First-principles data

According to PBE0-D3(BJ)//ωB97X-D3(BJ), gaseous CoClBr2 (name: dibromochlorocobalt) (remark: not checked against measurements) has an ionisation energy (vertical) of 10.38 eV, an adiabatic ionization potential with rearrangement of the cation of 9.89 eV and an adiabatic electron affinity of 4.30 eV. According to HSE06 ΔSCF on r2SCAN geometries, a Ga atom (with a share of the trapped electrons; neighbours O at 1.88, 1.93 and 1.97 Å; nearest metal Zn at 2.97 Å; 1.75 Å from the defect) at an O vacancy (charge 0; the missing O was bonded to 1 In, 1 Ga and 1 Zn; nearest metals Ga at 1.7 Å, In at 1.8 Å, Zn at 2.5 Å, Zn at 3.3 Å and Zn at 3.5 Å) in amorphous phase of In-Ga-Zn-O with 1:3:6 cation stoichiometry (remark: not checked against measurements; a learned potential made the glass) has a gallium 2p core-level binding energy minus its mean value in the film without defects of -0.40 eV. At the DD-PBE0 on r2SCAN+rVV10 geometries level, an anatase cell of 8 TiO$_2$ units in which scandium replaces 1 of the titanium atoms and fluorine replaces 1 of the oxygen atoms (lowest arrangement found, stress-free, space group Cmm2) (remark: not checked against measurements) shows a calculated electronic band gap of 3.66 eV. According to r2SCAN+rVV10 on rescaled r2SCAN geometries, N at an interstitial site in titanium trialuminide (space group I4/mmm) (N$_2$ partial pressure of 1 bar, provided no compound precipitates) (remark: not checked against measurements; beyond the dilute limit, so only a formal value) has a log10 of the nitrogen solubility (atoms per host atom) at 100 °C of 9.3, a log10 of the nitrogen solubility (atoms per host atom) at 400 °C of 3.1 and a log10 of the nitrogen solubility (atoms per host atom) at 800 °C of 0.3. At the r2SCAN+rVV10 level, the 180° domain boundary on (10-10) in wurtzite AlN (IDB* boundary on {10-10}, -2% equibiaxial strain ⊥ c) (remark: not checked against measurements; small changes of the gap are unreliable) shows a calculated electronic band gap (of a single domain, on the supercell's k-mesh) of 5.26 eV, a calculated electronic band gap (with the walls, on the supercell's k-mesh) of 5.18 eV, a valence band maximum referenced to the monodomain VBM of 0.05 eV and a conduction band edge relative to a single domain's of -0.03 eV. At the ωB97M-V/C-PCM//B3LYP-D4 level, germanium-silicon bond oxidation by an aqueous etchant of H$_2$O$_2$ plus HF in the Ge(SiH$_3$)(OH)$_2$-SiH$_3$ cluster used to model SiGe (3 additional explicit water molecules, 1 M preassociated etchant, stepwise oxidation) (remark: this method missed its lab check) shows a Gibbs energy of the third intermediate relative to the separated reactants (with the bond broken and nothing in its place, 25 °C) of 2.9 kJ/mol, a Gibbs energy of the fourth intermediate relative to the separated reactants (with the bond broken and nothing in its place, 25 °C) of 0.6 kJ/mol, a Gibbs energy of the fifth transition state relative to the separated reactants (Ge-O forms and O-O breaks, 25 °C) of 45.1 kJ/mol and a free energy of the product complex with respect to the isolated reactants at 25 °C of -447.4 kJ/mol. At the dielectric-dependent range-separated hybrid r2SCAN level, Ga vacancy in freestanding monolayer GaSe (remark: such values missed their lab check) shows a donor level (+1/0) above E$_v$ of 1.03 eV, a donor level (+1/0) below E$_c$ of 2.70 eV, an ε(+1/0) − E$_{vac}$ of -5.76 eV, an acceptor level (0/−1) above E$_v$ of 1.19 eV, an acceptor level (0/−1) below E$_c$ of 2.55 eV and an ε(0/-1) − E$_{vac}$ of -5.60 eV. According to r²SCAN, N on O's site next to interstitial H in monoclinic HfO2 (space group P21/c) (in its lowest form at each charge) (remark: the pair may not be bound; not checked against measurements) has a lowest principal value of the elastic dipole tensor for q = -2, E$_F$ = E$_{VBM}$ (positive = expansive) of 0.8 eV, an intermediate principal double-force moment of the defect (elastic dipole, positive = expansive), charge -2, Fermi level at the top of the valence band of 5.6 eV and a highest principal component of the elastic dipole tensor, P$_{max}$ (charge state -2, Fermi level at the valence band maximum, positive for expansion of the host) of 15.2 eV. According to r²SCAN, Sn_Ru at the unstable stacking fault along the 1/3[-12-10] slip path on (10-10) in ruthenium metal (space group P6$_3$/mmc) (remark: not checked against measurements) has a ΔE$_{seg}$ (site adjacent to the fault plane, nearest position, negative = segregation favored) of -0.729 eV and a segregation energy at the lowest-energy site near the fault (negative = bound) of -0.738 eV. According to r²SCAN, an O vacancy with added H near the interface of amorphous SiO2 on amorphous InGaZnO4 (model 2) (1.3 Å into the amorphous InGaZnO4 from interface 2) (remark: one site in one model; a lower structure may be missing; the passivant doesn't stay bonded at the defect; its depth differs with its charge; not checked against measurements) has a DFT reaction energy of passivation against H$_2$ molecules, E$_F$ at mid-gap in amorphous InGaZnO$_4$ (negative values exothermic) of -2.11 eV. At the RPBE-D3//r2SCAN+rVV10 level, the β-Si$_3$N$_4$(0001) surface bearing 6.0 NH$_2$ and 6.0 NH per nm², with adsorbed HF (molecular adsorbate, areal density 0.67 nm⁻²) (remark: not checked against measurements) shows an adsorption energy (negative if bound) of -0.76 eV. At the scalar-relativistic r2SCAN level, the Ne + Sc system (two neutral atoms in free space) (spin-polarized (unrestricted), lowest state found) shows an expectation value of S² at a separation of 0.125 Å of 0.75, an expectation value of S² at a separation of 0.15 Å of 0.75, an expectation value of S² at a separation of 0.2 Å of 0.75, an expectation value of S² at a separation of 0.25 Å of 0.76, an expectation value of S² at a separation of 0.3 Å of 0.75 and an expectation value of S² at a separation of 0.35 Å of 0.75. According to PBE0-D3(BJ), the gas-phase reaction B(CH2SiMe3)Cl2 → BCl2 + CH2SiMe3 has an interatomic distance from boron to the carbon atom of the leaving ligand in the reactant of 1.528 Å, a sum of Wiberg-Mayer bond orders to the leaving ligand of 1.10, an inverse compliance constant of the breaking bond of 410 N/m, a q$_{Bader}$(leaving ligand) in the reactant of -0.60 e and a vertical bond dissociation energy, electronic energy only of 513 kJ/mol. At the r2SCAN-D4/SMD//B3LYP-D4 level, the aqueous cleavage of the Si-O bond of Si(OH)2-O in the ring Si(OH)2O(Si(OH)2O)2 (a cluster model of strained SiO2) by water (helped by H3PO4) (3 additional explicit water molecules, 1 M etchant, associative mechanism) (remark: this method missed its lab check) shows a Gibbs free energy of association of the separated reactants into the reactant complex at 25 °C of -0.3 kJ/mol, a ΔG of TS1 for Si-O bond formation at 25 °C with respect to the separate reactants of 30.4 kJ/mol, a Gibbs energy of the addition intermediate at 25 °C measured from the isolated reactants of 28.4 kJ/mol, a Gibbs free energy of TS2 (Si–O bond cleavage with 3 H transfers) relative to the separated reactants at 25 °C of 55.4 kJ/mol and a free energy of the product complex with respect to the isolated reactants at 25 °C of 12.0 kJ/mol. At the scalar-relativistic r2SCAN level, the Sc + Pt system (two neutral atoms in free space) (lowest electronic state found, interaction energy divided by the bare nuclear Coulomb repulsion) (remark: not checked against measurements; lacks spin-orbit coupling, which matters here) shows a Coulomb screening factor for atoms 1.6 Å apart of 0.000133, a Coulomb screening factor for atoms 1.8 Å apart of -0.000260 and a Coulomb screening factor for atoms 2 Å apart of -0.000439. At the CCSD(T)//ωB97X-D3(BJ) level, the electron-attachment-induced cleavage of vapor-phase AlH$_3$(OH$_2$) into neutral AlH$_2$(OH$_2$) and the atomic hydrogen anion (remark: not checked against measurements) shows a thermodynamic threshold (T = 0 K) of 3.01 eV. At the rev-vdW-DF2 level, the Al(C$_2$H$_5$)$_3$F* + TaF$_4$* → Al(C$_2$H$_5$)$_2$F* + Ta(C$_2$H$_5$)F$_4$* step on the (110) surface of Al$_3$Ta with Al termination (remark: the saddle is only one stage's, and another may be higher; DFT didn't follow the whole path) shows a length of the breaking Al-C bond in the transition state of 3.52 Å, a length of the forming C-Ta bond in the transition state of 2.23 Å, a magnitude of the imaginary vibrational wavenumber at the saddle point, slab kept rigid of 57 cm^-1, a transition-state net Bader charge of the adsorbate of -2.26 e and a ΔZPE‡ (forward) of 0.06 eV. According to r2SCAN + Boltzmann transport with a constant mean free path, C15 TaBe$_2$ (DFT-r2SCAN optimised crystal structure) (remark: this method missed its lab check; the mean Hall coefficient's sign depends on the scattering that is assumed; the bands' parts of the mean Hall coefficient nearly cancel, so unequal scattering could change even its sign) has an ordinary low-field Hall coefficient R$_H$ at 295 K (negative for electrons) of -0.386 ×10⁻¹⁰ m³/C. According to rev-vdW-DF2 on r2SCAN+rVV10 geometries, one Nb atom on free-standing graphene with a 21.8° tilt boundary of pentagons and heptagons (remark: not checked against measurements) has a through-sheet diffusion barrier from where the atom lands of 3.92 eV. At the r2SCAN-D4//ωB97X-D3(BJ) level, the gas-phase dissociative electron attachment e⁻ + Ru(dmbd)(CO) → Ru(dmbd)⁻ + CO (dmbd: 2,3-dimethylbutadiene) (remark: not checked against measurements) shows a thermodynamic threshold (T = 0 K) of 2.17 eV. At the r²SCAN level, an In atom (bonded to 5 O; 2.83 Å from the defect) at interstitial H (charge +1; as a hydroxyl; nearest metals In at 2.6 Å, In at 2.7 Å, Ga at 2.8 Å, In at 2.8 Å and Ga at 2.9 Å) in amorphous In-Ga-O with In:Ga = 1:1 (remark: not checked against measurements; a learned potential made the glass; without the cell's charged background, about 0.2 eV higher per unit of positive charge; with the core hole its sign may differ) shows an initial-state indium 1s core-electron binding energy minus its mean value in the film without defects of -0.14 eV and an initial-state indium 1s core-electron binding energy minus that of the same atom without the defect of 0.20 eV. According to RPBE//r2SCAN+rVV10, the etch step *MoOCl2 + *Cl → MoOCl3(g) (the Mo is an adatom, and takes Cl from the terrace) on Mo(110) at a terrace loading of 0.9 Cl/nm² (in-plane supercell area: 1.12 nm2) (remark: not checked against measurements; the open-shell product is less sure) has an energy of reaction with the products at infinite separation of 3.66 eV. At the RPBE level, interstitial H next to interstitial O in diamond-cubic Ge (space group Fd-3m) (at the measured lattice, charge +1, C2 symmetry, local vibrational mode: the highest of 5, mainly a stretch of O-H) shows a vibrational wavenumber in the harmonic approximation using a cell with 64 sites and a single k point of 3370 cm^-1. According to rev-vdW-DF2, the reaction O2* → 2 O* on Si-terminated hexagonal MoSi2(10-11) (remark: this method missed its lab check; it probably has a faster way to split) has an E$_{TS}$ − E$_{IS}$, with the adsorbed reactant as initial state of 0.01 eV and an apparent activation barrier, referenced to the gas-phase reactant of -2.84 eV.